Computed values

crystal, space group, theory, net magnetization [μ_B/atom]
NaYbIn4, P-6m2, PBE, 0.0